Simulation summary

CCSD(T)//ωB97X-D3(BJ) predicts that the gas-phase dissociative electron attachment e⁻ + La(NHMe)3 → La(NHMe)2 + NHMe⁻ (remark: not checked against measurements) has a thermochemical onset at 0 K of 3.22 eV.

HSE06 on r2SCAN geometries predicts that an O atom (bonded to 2 In and 1 Zn; 3.83 Å from the defect) at interstitial H (charge -1; as a hydroxyl; nearest metals Zn at 2.5 Å, In at 2.8 Å, Zn at 2.9 Å, Zn at 3.1 Å and In at 3.1 Å) in amorphous In-Zn oxide (In:Zn = 1:2) (remark: such values missed their lab check; a learned potential made the glass; it may ionize in a larger cell; metals trap two of the electrons, and in HSE06 such forms are almost never as stable as charge +1) has a ¹⁷O quadrupole coupling C_Q (eQV_zz/h) of 3.15 MHz.